NaAlTiO4 (Pm), no spin / r2SCAN meta-GGA / formation energy from the elements: -3.0 eV/atom
Rb2Te5 (C2/m) / r2SCAN meta-GGA / formation energy from the elements: -0.7 eV/atom
Tl2PbBr6 (P21/c), NM calculation / HSEsol / formation energy from the elements: -0.7 eV/atom
NaMnF4 (P21/c) / HSE06 hybrid DFT / formation energy from the elements: -2.8 eV/atom
LiCaC2N (Cm) / r2SCAN+rVV10 / formation energy from the elements: -0.5 eV/atom
LiLa3NI3 (P-31m) / r2SCAN+rVV10 / formation energy from the elements: -1.4 eV/atom
NbB (P63/mmc) / r2SCAN meta-GGA / formation energy from the elements: -0.7 eV/atom
HgBr2 (Pnma) / r2SCAN+rVV10 / formation energy from the elements: -0.5 eV/atom [experiment: HgBr2 (orthorhombic, Cmc21): formation enthalpy -170.7 kJ/mol (298.15 K)]
SOCl2 (P21/c) / r2SCAN+D4 / formation energy from the elements: -0.7 eV/atom
La2Ni4Ge3P (P4mm) / r2SCAN meta-GGA / formation energy from the elements: -0.8 eV/atom
C3O3N3Cl3 (Cmcm) / r2SCAN+D4 / formation energy from the elements: -0.3 eV/atom
K2AgCuF6 (P4/mmm) / r2SCAN meta-GGA / formation energy from the elements: -2.2 eV/atom
LiCa4 (R-3m) / r2SCAN+rVV10 / formation energy from the elements: 0.1 eV/atom
AgHfF6 (C2/m) / r2SCAN meta-GGA / formation energy from the elements: -3.0 eV/atom
Sm2SCl4 (C2/c) / DFT (PBE) / formation energy from the elements: -2.3 eV/atom
CuCrCl4F (C2/c) / r2SCAN+U / formation energy from the elements: -1.4 eV/atom